Calculated properties

Task: estimate the PET-OMAD-S (machine-learned potential) result for Mg3Sn3S5Se [P3m1].
Answer: bulk modulus 64 GPa

Q: What does PET-MAD-S 1.6 (machine-learned potential) give for Sn3GeSi2N8 [Pm, no. 6]?
A: The lowest optical phonon at the zone centre (negative if imaginary) is 69.61 cm⁻¹.

Task: estimate the PBE result for Mg2Cd [Cmcm, no. 63] (+2.4% uniaxial deformation along [010]).
Answer: lattice constant a 3.241 Å, lattice constant b 16.36 Å, lattice constant c 5.002 Å, density 4.033 g/cm³, mean distance to the nearest neighbour 3.104 Å and shortest distance from Mg to its first shell of neighbours 3.093 Å

Q: What does LDA give for Sb3B5N8 [P3m1, no. 156] (using the Al3B5N8 cell parameters)?
A: The density of states within about 0.4 eV of the Fermi level is 0.113 states/eV per atom.